DFT results

CaFe2O4-type strontium yttrate, (001) face by G0W0 from r2SCAN, with the vacuum from r2SCAN => EA (G0W0, most stable surface) 0.82 eV, G0W0 ionization potential of the most stable surface 6.88 eV
BiZrO4 (No. 2), (01-1) face by band alignment in G0W0 (on r2SCAN's bands) (remark: about 0.4 eV less on a face of like energy) => EA (G0W0, most stable surface) 4.58 eV
BaSr2O3 (No. 164), (10-12) face by band alignment in G0W0 (on r2SCAN's bands) => EA (G0W0, most stable surface) 0.31 eV
CaLu2O4 (No. 62), (001) face by G0W0 from r2SCAN, with the vacuum from r2SCAN => EA (G0W0, most stable surface) 1.07 eV, G0W0 ionization potential of the most stable surface 7.23 eV
orthorhombic bismuth metasilicate (No. 36), (310) face by G0W0 from r2SCAN, with the vacuum from r2SCAN (remark: about 1.4 eV less on a face of like energy) => EA (G0W0, most stable surface) 3.31 eV, G0W0 ionization potential of the most stable surface 7.81 eV
rhombohedral C3S (No. 160), (11-20) face by G0W0 from r2SCAN, with the vacuum from r2SCAN (remark: from the mean of two faces 1.0 eV apart; a learned potential puts a cut that couldn't be used 0.45 J/m² lower) => EA (G0W0, most stable surface) 0.63 eV, G0W0 ionization potential of the most stable surface 6.33 eV
Ba8Ti3Nb4O24 (P3m1), (11-20) surface by G0W0 from r2SCAN, with the vacuum from r2SCAN (remark: a learned potential puts a cut that couldn't be used 0.31 J/m² lower) => EA (G0W0, most stable surface) 3.20 eV, G0W0 ionization potential of the most stable surface 7.03 eV
zircon-type scandium orthoarsenate, (100) face by G0W0 from r2SCAN, with the vacuum from r2SCAN => EA (G0W0, most stable surface) 2.90 eV, G0W0 ionization potential of the most stable surface 9.78 eV
Zr3SnO8 (P-43m), (111) surface by G0W0 from r2SCAN, with the vacuum from r2SCAN (remark: from the mean of two faces 0.3 eV apart; about 0.6 eV more on a face of like energy) => EA (G0W0, most stable surface) 2.36 eV, G0W0 ionization potential of the most stable surface 8.44 eV
BaCa2MgSi2O8 (No. 147), (0001) face by G0W0 from r2SCAN, with the vacuum from r2SCAN (remark: about 1.7 eV less on a face of like energy) => EA (G0W0, most stable surface) -0.32 eV, G0W0 ionization potential of the most stable surface 7.80 eV
monoclinic zinc metasilicate pyroxene, (010) face by G0W0 from r2SCAN, with the vacuum from r2SCAN => EA (G0W0, most stable surface) 2.66 eV, G0W0 ionization potential of the most stable surface 9.28 eV
beta-distrontium silicate (No. 14), (001) face by G0W0 from r2SCAN, with the vacuum from r2SCAN (remark: about 1.2 eV more on a face of like energy) => EA (G0W0, most stable surface) -1.35 eV, G0W0 ionization potential of the most stable surface 6.15 eV